At the GGA-PBE level, N(O) (next to 1 Hf and 2 Ti) in ordered Hf0.5Ti0.5O2 in Cm, monoclinic (N doping level: 6.25%) shows a total magnetic moment per cell of 1 μB and a maximum spin magnetic moment on a single atom of 0.596 μB.

According to r²SCAN, neutral V(As) in AsIn2N in R3m, rhombohedral (relative to the pure elements, supercell of 52 atoms) has a ΔE_f of 0.11 eV.

At the GGA-PBEsol level, C(N) (site 1 of 3) in ordered Hf0.25Ti1.75N in Amm2, orthorhombic (1 out of 8) shows a mean density of states in a window of roughly ±0.4 eV centred on E_F of 0.510 states/eV per atom.

At the GGA-PBE level, Se(Br) in BrK in R-3m, rhombohedral (doped at 1 in 16, biaxially strained by -2.4% in the (111) plane) shows a substitutional energy of 3.00 eV.

At the r2SCANh level, neutral V(Si) in β-N4Si3 (periodic cell with 28 atoms) (remark: doubtful: the moment doesn't fit the electron count, so bands are partly filled on this k-mesh) shows a calculated widest gap in the density of states around E_F of 4.165 eV, a calculated HOMO-LUMO energy gap ΔE_HL of 0.000 eV, a total magnetic moment per cell of 2.5 μB and a maximum spin magnetic moment on a single atom of 0.784 μB. Experimentally, undoped N4Si3 (amorphous) has a band gap of 5.0 eV (stoichiometric).

According to GGA-PBE, neutral V(In) (site 4 of 5) in AlAs4In5P2 in Pm, monoclinic (periodic cell with 24 atoms) has an average displacement of first-nearest-neighbor atoms away from the defect site of -0.237 Å and a maximum atomic displacement in the host lattice of 0.306 Å.

According to PET-MAD-S 1.6 (machine-learned potential), the (10-10) surface of Al5InN6 in P31m (9.6 Å film) has an E_surf of 2.35 J m-2.

At the PBE+D3(BJ) level, Bi substituting for Mo in WMoS4 in P-3m1 (1 in 8) shows a lattice parameter along the a axis of 3.197 Å, a c of 24.06 Å, an average of the 6 shortest interatomic distances from the doping site of 2.609 Å and a change in cell volume per atom of 2.319 %.